Relaxed structures from a DFT study of Al(CH3)3F adsorbed on Al-terminated D023-ZrAl3(110)

They can include metastable forms and reference structures, such as a clean host or a free molecule. Learned potentials proposed many of the starting structures, and made any amorphous part.

A slab (Al67C3FH9Zr18), relaxed in rev-vdW-DF2 with the first 48 atoms held:
98
Lattice="12.1265 0 0 -0.2084 12.1247 0 0 0 27.5" pbc="T T F"
Al 6.063 0 6
Al 0.993 1.01 6
Al 8.05 2.021 6
Al 2.979 3.031 6
Al 10.036 4.042 6
Al 4.966 5.052 6
Al -0.104 6.062 6
Al 6.952 7.073 6
Al 1.882 8.083 6
Al 8.938 9.094 6
Al 3.869 10.104 6
Al 10.925 11.114 6
Al 3.529 0.505 7.417
Zr 10.662 1.439 7.417
Zr 5.437 2.602 7.417
Al 0.444 3.537 7.417
Al 7.502 4.546 7.417
Zr 2.508 5.481 7.417
Zr 9.41 6.644 7.417
Al 4.416 7.579 7.417
Al 11.474 8.588 7.417
Zr 6.481 9.523 7.417
Zr 1.256 10.685 7.417
Al 8.389 11.62 7.417
Al 6.063 0 8.834
Al 0.993 1.01 8.834
Al 8.05 2.021 8.834
Al 2.979 3.031 8.834
Al 10.036 4.042 8.834
Al 4.966 5.052 8.834
Al -0.104 6.062 8.834
Al 6.952 7.073 8.834
Al 1.882 8.083 8.834
Al 8.938 9.094 8.834
Al 3.869 10.104 8.834
Al 10.925 11.114 8.834
Zr 3.451 0.581 10.25
Al 10.584 1.516 10.25
Al 5.515 2.525 10.25
Zr 0.522 3.46 10.25
Zr 7.423 4.623 10.25
Al 2.43 5.558 10.25
Al 9.488 6.567 10.25
Zr 4.495 7.502 10.25
Zr 11.396 8.665 10.25
Al 6.403 9.599 10.25
Al 1.334 10.608 10.25
Zr 8.467 11.543 10.25
Al 6.063 0.001 11.584
Al 8.048 2.019 11.586
Al 10.038 4.043 11.585
Al -0.103 6.062 11.585
Al 1.881 8.081 11.587
Al 3.869 10.106 11.585
Al 1.004 1.021 11.719
Al 2.964 3.015 11.71
Al 4.972 5.058 11.706
Al 6.949 7.07 11.701
Al 8.956 9.11 11.716
Al 10.914 11.102 11.719
Zr 10.646 1.451 13.043
Zr 5.434 2.595 13.045
Zr 2.501 5.477 13.044
Zr 9.425 6.642 13.042
Zr 6.479 9.539 13.038
Zr 1.269 10.669 13.043
Al 3.468 0.549 13.405
Al 0.49 3.476 13.405
Al 11.426 8.645 13.409
Al 8.448 11.572 13.409
Al 7.372 4.673 13.474
Al 4.545 7.453 13.463
Al 6.062 0.003 14.232
Al 8.037 2.042 14.234
Al 10.013 4.048 14.231
Al -0.1 6.061 14.233
Al 1.904 8.07 14.236
Al 3.877 10.081 14.232
Al 0.997 1.013 14.524
Al 2.934 2.985 14.502
Al 8.975 9.13 14.511
Al 10.919 11.108 14.526
Al 7.052 7.175 14.623
Al 4.878 4.964 14.669
H 5.961 7.497 16.407
F 4.904 4.988 16.479
H 7.281 6.146 16.51
C 6.738 6.977 17.002
H 7.436 7.697 17.44
H 3.426 7.448 17.82
Al 5.429 5.833 18.082
H 7.036 3.866 18.563
C 3.82 6.819 18.639
H 3.005 6.144 18.947
C 6.265 4.404 19.139
H 5.529 3.655 19.474
H 4.013 7.491 19.491
H 6.756 4.792 20.046

A slab (Al67C3FH9Zr18), relaxed in rev-vdW-DF2 with the first 48 atoms held:
98
Lattice="12.1265 0 0 -0.2084 12.1247 0 0 0 27.5" pbc="T T F"
Al 6.063 0 6
Al 0.993 1.01 6
Al 8.05 2.021 6
Al 2.979 3.031 6
Al 10.036 4.042 6
Al 4.966 5.052 6
Al -0.104 6.062 6
Al 6.952 7.073 6
Al 1.882 8.083 6
Al 8.938 9.094 6
Al 3.869 10.104 6
Al 10.925 11.114 6
Al 3.529 0.505 7.417
Zr 10.662 1.439 7.417
Zr 5.437 2.602 7.417
Al 0.444 3.537 7.417
Al 7.502 4.546 7.417
Zr 2.508 5.481 7.417
Zr 9.41 6.644 7.417
Al 4.416 7.579 7.417
Al 11.474 8.588 7.417
Zr 6.481 9.523 7.417
Zr 1.256 10.685 7.417
Al 8.389 11.62 7.417
Al 6.063 0 8.834
Al 0.993 1.01 8.834
Al 8.05 2.021 8.834
Al 2.979 3.031 8.834
Al 10.036 4.042 8.834
Al 4.966 5.052 8.834
Al -0.104 6.062 8.834
Al 6.952 7.073 8.834
Al 1.882 8.083 8.834
Al 8.938 9.094 8.834
Al 3.869 10.104 8.834
Al 10.925 11.114 8.834
Zr 3.451 0.581 10.25
Al 10.584 1.516 10.25
Al 5.515 2.525 10.25
Zr 0.522 3.46 10.25
Zr 7.423 4.623 10.25
Al 2.43 5.558 10.25
Al 9.488 6.567 10.25
Zr 4.495 7.502 10.25
Zr 11.396 8.665 10.25
Al 6.403 9.599 10.25
Al 1.334 10.608 10.25
Zr 8.467 11.543 10.25
Al 6.063 0 11.584
Al 8.049 2.02 11.585
Al 10.038 4.045 11.586
Al -0.104 6.063 11.584
Al 1.882 8.082 11.586
Al 3.872 10.106 11.586
Al 1.004 1.022 11.719
Al 2.963 3.014 11.712
Al 4.967 5.053 11.697
Al 6.943 7.063 11.72
Al 8.953 9.108 11.712
Al 10.914 11.103 11.719
Zr 10.648 1.455 13.043
Zr 5.437 2.592 13.044
Zr 2.498 5.48 13.044
Zr 9.421 6.647 13.045
Zr 6.484 9.536 13.04
Zr 1.272 10.671 13.043
Al 3.471 0.548 13.402
Al 0.489 3.479 13.402
Al 11.429 8.647 13.4
Al 8.45 11.576 13.401
Al 7.369 4.683 13.476
Al 4.554 7.451 13.461
Al 8.04 2.043 14.23
Al 10.01 4.055 14.231
Al 12.019 6.063 14.231
Al 1.903 8.074 14.232
Al 3.884 10.078 14.232
Al 5.857 12.122 14.23
Al 0.998 1.014 14.524
Al 2.932 2.982 14.5
Al 8.982 9.137 14.499
Al 10.922 11.111 14.523
Al 4.865 4.95 14.627
Al 7.051 7.177 14.725
F 4.859 4.944 16.519
C 6.766 7.02 16.76
H 5.706 7.325 16.818
H 7.039 5.971 16.96
H 7.379 7.693 17.37
H 3.328 7.424 17.712
Al 5.254 5.755 18.073
H 7.004 3.949 18.619
C 3.771 6.917 18.585
H 2.964 6.342 19.068
C 6.286 4.547 19.203
H 4.081 7.696 19.299
H 5.628 3.84 19.733
H 6.857 5.092 19.97

A slab (Al67C3FH9Zr18), relaxed in rev-vdW-DF2 with the first 48 atoms held:
98
Lattice="12.1265 0 0 -0.2084 12.1247 0 0 0 27.5" pbc="T T F"
Al 6.063 0 6
Al 0.993 1.01 6
Al 8.05 2.021 6
Al 2.979 3.031 6
Al 10.036 4.042 6
Al 4.966 5.052 6
Al -0.104 6.062 6
Al 6.952 7.073 6
Al 1.882 8.083 6
Al 8.938 9.094 6
Al 3.869 10.104 6
Al 10.925 11.114 6
Al 3.529 0.505 7.417
Zr 10.662 1.439 7.417
Zr 5.437 2.602 7.417
Al 0.444 3.537 7.417
Al 7.502 4.546 7.417
Zr 2.508 5.481 7.417
Zr 9.41 6.644 7.417
Al 4.416 7.579 7.417
Al 11.474 8.588 7.417
Zr 6.481 9.523 7.417
Zr 1.256 10.685 7.417
Al 8.389 11.62 7.417
Al 6.063 0 8.834
Al 0.993 1.01 8.834
Al 8.05 2.021 8.834
Al 2.979 3.031 8.834
Al 10.036 4.042 8.834
Al 4.966 5.052 8.834
Al -0.104 6.062 8.834
Al 6.952 7.073 8.834
Al 1.882 8.083 8.834
Al 8.938 9.094 8.834
Al 3.869 10.104 8.834
Al 10.925 11.114 8.834
Zr 3.451 0.581 10.25
Al 10.584 1.516 10.25
Al 5.515 2.525 10.25
Zr 0.522 3.46 10.25
Zr 7.423 4.623 10.25
Al 2.43 5.558 10.25
Al 9.488 6.567 10.25
Zr 4.495 7.502 10.25
Zr 11.396 8.665 10.25
Al 6.403 9.599 10.25
Al 1.334 10.608 10.25
Zr 8.467 11.543 10.25
Al 8.051 2.023 11.582
Al 10.036 4.041 11.583
Al -0.105 6.062 11.578
Al 1.886 8.086 11.578
Al 3.867 10.106 11.588
Al 5.851 12.123 11.586
Al 1.009 1.02 11.711
Al 2.968 3.018 11.718
Al 4.977 5.063 11.719
Al 6.935 7.057 11.716
Al 8.942 9.097 11.703
Al 10.916 11.106 11.713
Zr 10.662 1.452 13.026
Zr 5.452 2.587 13.043
Zr 2.494 5.495 13.041
Zr 9.41 6.632 13.039
Zr 6.473 9.521 13.052
Zr 1.25 10.689 13.068
Al 3.485 0.558 13.394
Al 0.507 3.482 13.406
Al 7.441 4.595 13.407
Al 4.468 7.517 13.412
Al 11.348 8.71 13.483
Al 8.516 11.502 13.456
Al 8.063 2.001 14.224
Al 10.037 4.036 14.228
Al 12.01 6.075 14.217
Al 1.86 8.085 14.224
Al 3.864 10.101 14.236
Al 5.873 12.115 14.235
Al 1.043 1.037 14.495
Al 2.978 3.023 14.524
Al 4.971 5.056 14.526
Al 6.917 7.035 14.513
Al 8.873 9.011 14.63
Al 10.959 11.191 14.741
H 10.786 0.548 16.232
F 9.137 9.042 16.451
H -0.09 7.898 16.66
C 10.452 11.756 16.839
H 0.829 9.392 16.931
H 9.418 11.876 17.211
C 0.01 8.77 17.329
Al 10.442 9.75 17.518
H 11.159 11.95 17.671
H 0.33 8.386 18.312
H 8.602 10.392 19.231
C 9.585 9.896 19.274
H 9.425 8.899 19.715
H 10.204 10.461 19.99

A slab (Al67C3FH9Zr18), relaxed in rev-vdW-DF2 with the first 48 atoms held:
98
Lattice="12.1265 0 0 -0.2084 12.1247 0 0 0 27.5" pbc="T T F"
Al 6.063 0 6
Al 0.993 1.01 6
Al 8.05 2.021 6
Al 2.979 3.031 6
Al 10.036 4.042 6
Al 4.966 5.052 6
Al -0.104 6.062 6
Al 6.952 7.073 6
Al 1.882 8.083 6
Al 8.938 9.094 6
Al 3.869 10.104 6
Al 10.925 11.114 6
Al 3.529 0.505 7.417
Zr 10.662 1.439 7.417
Zr 5.437 2.602 7.417
Al 0.444 3.537 7.417
Al 7.502 4.546 7.417
Zr 2.508 5.481 7.417
Zr 9.41 6.644 7.417
Al 4.416 7.579 7.417
Al 11.474 8.588 7.417
Zr 6.481 9.523 7.417
Zr 1.256 10.685 7.417
Al 8.389 11.62 7.417
Al 6.063 0 8.834
Al 0.993 1.01 8.834
Al 8.05 2.021 8.834
Al 2.979 3.031 8.834
Al 10.036 4.042 8.834
Al 4.966 5.052 8.834
Al -0.104 6.062 8.834
Al 6.952 7.073 8.834
Al 1.882 8.083 8.834
Al 8.938 9.094 8.834
Al 3.869 10.104 8.834
Al 10.925 11.114 8.834
Zr 3.451 0.581 10.25
Al 10.584 1.516 10.25
Al 5.515 2.525 10.25
Zr 0.522 3.46 10.25
Zr 7.423 4.623 10.25
Al 2.43 5.558 10.25
Al 9.488 6.567 10.25
Zr 4.495 7.502 10.25
Zr 11.396 8.665 10.25
Al 6.403 9.599 10.25
Al 1.334 10.608 10.25
Zr 8.467 11.543 10.25
Al 8.05 2.021 11.586
Al 10.036 4.042 11.584
Al 12.018 6.061 11.586
Al 1.883 8.084 11.585
Al 3.868 10.104 11.584
Al 5.854 12.121 11.586
Al 1.01 1.027 11.712
Al 2.968 3.019 11.719
Al 4.977 5.063 11.719
Al 6.938 7.058 11.712
Al 8.948 9.103 11.719
Al 10.923 11.113 11.697
Zr 10.662 1.449 13.045
Zr 5.451 2.586 13.043
Zr 2.492 5.495 13.043
Zr 9.406 6.632 13.043
Zr 6.468 9.519 13.042
Zr 1.266 10.686 13.044
Al 3.484 0.562 13.402
Al 0.502 3.493 13.402
Al 7.441 4.59 13.4
Al 4.462 7.519 13.4
Al 11.335 8.716 13.468
Al 8.519 11.485 13.464
Al 8.059 2 14.232
Al 10.034 4.045 14.23
Al 12.007 6.088 14.232
Al 1.86 8.092 14.231
Al 3.871 10.102 14.23
Al 5.88 12.11 14.232
Al 1.041 1.058 14.5
Al 2.975 3.026 14.524
Al 4.969 5.055 14.523
Al 6.909 7.029 14.5
Al 11.025 11.215 14.627
Al 8.836 8.992 14.724
F 11.035 11.22 16.517
C 9.042 9.233 16.76
H 10.099 8.953 16.904
H 8.742 10.29 16.869
H 8.396 8.594 17.373
H 8.861 0.432 18.093
Al 10.384 10.65 18.092
H 0.154 8.919 18.287
C 9.246 12.035 18.862
C 11.725 9.557 18.994
H 10.054 0.674 19.383
H 0.339 10.186 19.514
H 8.539 11.624 19.6
H 11.275 8.897 19.751

A slab (Al67C3FH9Zr18), relaxed in rev-vdW-DF2 with the first 48 atoms held:
98
Lattice="12.1265 0 0 -0.2084 12.1247 0 0 0 27.5" pbc="T T F"
Al 6.063 0 6
Al 0.993 1.01 6
Al 8.05 2.021 6
Al 2.979 3.031 6
Al 10.036 4.042 6
Al 4.966 5.052 6
Al -0.104 6.062 6
Al 6.952 7.073 6
Al 1.882 8.083 6
Al 8.938 9.094 6
Al 3.869 10.104 6
Al 10.925 11.114 6
Al 3.529 0.505 7.417
Zr 10.662 1.439 7.417
Zr 5.437 2.602 7.417
Al 0.444 3.537 7.417
Al 7.502 4.546 7.417
Zr 2.508 5.481 7.417
Zr 9.41 6.644 7.417
Al 4.416 7.579 7.417
Al 11.474 8.588 7.417
Zr 6.481 9.523 7.417
Zr 1.256 10.685 7.417
Al 8.389 11.62 7.417
Al 6.063 0 8.834
Al 0.993 1.01 8.834
Al 8.05 2.021 8.834
Al 2.979 3.031 8.834
Al 10.036 4.042 8.834
Al 4.966 5.052 8.834
Al -0.104 6.062 8.834
Al 6.952 7.073 8.834
Al 1.882 8.083 8.834
Al 8.938 9.094 8.834
Al 3.869 10.104 8.834
Al 10.925 11.114 8.834
Zr 3.451 0.581 10.25
Al 10.584 1.516 10.25
Al 5.515 2.525 10.25
Zr 0.522 3.46 10.25
Zr 7.423 4.623 10.25
Al 2.43 5.558 10.25
Al 9.488 6.567 10.25
Zr 4.495 7.502 10.25
Zr 11.396 8.665 10.25
Al 6.403 9.599 10.25
Al 1.334 10.608 10.25
Zr 8.467 11.543 10.25
Al 6.063 0.001 11.586
Al 8.054 2.021 11.587
Al 10.037 4.037 11.586
Al -0.103 6.063 11.585
Al 1.882 8.088 11.587
Al 3.864 10.104 11.587
Al 1.004 1.021 11.697
Al 2.978 3.03 11.702
Al 4.982 5.068 11.72
Al 6.934 7.054 11.722
Al 8.937 9.091 11.695
Al 10.911 11.098 11.712
Zr 10.673 1.432 13.042
Zr 5.46 2.595 13.042
Zr 2.502 5.504 13.041
Zr 9.42 6.619 13.04
Zr 6.456 9.532 13.04
Zr 1.247 10.699 13.055
Al 3.465 0.58 13.433
Al 0.519 3.472 13.412
Al 7.447 4.599 13.423
Al 4.473 7.523 13.42
Al 11.384 8.678 13.446
Al 8.481 11.532 13.44
Al 6.072 0 14.235
Al 8.074 2.004 14.241
Al 10.047 4.022 14.236
Al -0.104 6.069 14.233
Al 1.867 8.104 14.238
Al 3.852 10.114 14.238
Al 3.002 3.057 14.486
Al 4.982 5.068 14.536
Al 6.935 7.054 14.536
Al 8.893 9.048 14.473
Al 1.025 1.048 14.575
Al 10.923 11.115 14.66
H 0.129 1.699 16.411
F 10.819 11.047 16.465
H 1.324 0.276 16.624
C 0.705 1.058 17.115
H 9.456 1.572 17.212
H 1.375 1.711 17.691
Al 11.131 12.116 18.002
C 9.657 1.015 18.146
H 8.786 0.363 18.329
H 9.676 1.757 18.962
H 0.455 10.236 19.032
C 11.708 10.822 19.363
H 10.91 10.103 19.611
H -0.133 11.315 20.307
